Formula, Symmetry, Case, Method, Remark, Result
Si2N2O, Cmc21, "B on Si's site next to F on O's site, charge -1, spin 1/2, about C1 symmetry, nucleus: N with 3 Si at 1.69 to 1.91 Å, 1.91 Å from the atom with the most spin", r2SCAN on HSE06 geometries, this charge is never the stable one, quadrupolar coupling constant CQ for nitrogen-14 -2.01 MHz; Voronoi spin population of the atom 0.117 electrons
wurtzite AlN, P63mc, "Ca on Al's site next to Zn on Al's site, charge +1, spin 3/2, about Cs symmetry, nucleus: N with 2 Al at 1.86 Å, 1 Zn at 2.07 Å and 1 Ca at 2.19 Å, 3.74 Å from the atom with the most spin", r2SCAN on HSE06 geometries, a state with opposed spins is lower; the ground state is unsure, quadrupolar coupling constant CQ for nitrogen-14 4.83 MHz; Voronoi spin population of the atom 0.643 electrons
BN, F-43m, "S on N's site next to a vacancy of N, charge +1, spin 1/2, about Cs symmetry, nucleus: N with 4 B at 1.55 to 1.58 Å, 3.14 Å from the atom with the most spin, mean of 2 alike", HSE06, "a lower, rearranged state exists; the sign means little, as η is near 1", quadrupolar coupling constant CQ for nitrogen-14 0.65 MHz; η_EFG 0.95
wurtzite GaN, P63mc, "Fe on Ga's site next to Zn on Ga's site, charge -1, spin 5/2, about Cs symmetry, nucleus: N with 2 Ga at 1.91 Å, 1 Fe at 1.92 Å and 1 Zn at 2.03 Å, 1.92 Å from the atom with the most spin", PBEsol on HSE06 geometries, "the sign means little, as η is near 1", quadrupolar coupling constant CQ for nitrogen-14 0.67 MHz
beta-Si3N4, P63/m, "interstitial O atom next to substitutional Hf on the Si site (O_{i}–Hf_{Si}), charge -1, spin 1/2, about C1 symmetry, nucleus: N with 3 Si at 1.73 to 1.75 Å, 4.84 Å from the atom with the most spin", r2SCAN on HSE06 geometries, this charge is never the stable one, quadrupolar coupling constant CQ for nitrogen-14 -2.29 MHz; Voronoi spin population of the atom 0.024 electrons
polar orthorhombic HfO2, Pca21, "substitutional N on the O site next to substitutional F on the O site (NO–FO), charge +1, spin 1/2, on the O site with 3 Hf at a mean 2.10 Å and the O site with 3 Hf at a mean 2.10 Å, about C1 symmetry, nucleus: N with 3 Hf at 2.10 to 2.20 Å, part of the defect and with the most spin", r2SCAN on HSE06 geometries, the electron may be partly the host's own, quadrupolar coupling constant CQ for nitrogen-14 5.78 MHz; Voronoi spin population of the atom 0.826 electrons
periclase (MgO), -, "substitutional N on the O site next to substitutional Al on the Mg site (NO–AlMg), charge +1, spin 1/2, about C2v symmetry, nucleus: N with 1 Al at 1.98 Å and 5 Mg at 2.15 to 2.24 Å, part of the defect and with the most spin", r2SCAN on HSE06 geometries, -, quadrupolar coupling constant CQ for nitrogen-14 6.32 MHz; Voronoi spin population of the atom 0.756 electrons
monoclinic ZrO2, -, "substitutional N on the O site next to substitutional Cl on the O site (NO–ClO), charge +1, spin 1/2, on the O site with 3 Zr at a mean 2.09 Å and the O site with 3 Zr at a mean 2.09 Å, about C1 symmetry, nucleus: N with 3 Zr at 2.16 to 2.23 Å, part of the defect and with the most spin", r2SCAN on HSE06 geometries, this charge is never the stable one, quadrupolar coupling constant CQ for nitrogen-14 6.09 MHz; Voronoi spin population of the atom 0.841 electrons